Simulation summary

GeCdZn4O6 (Cm); DFT-PBE; mean bond length between the Ge site and its 4 nearest neighbours 2.204 Å
Y2HfGeO7 (Cm); DFT-PBEsol; mean bond length between the Ge site and its 4 nearest neighbours 1.772 Å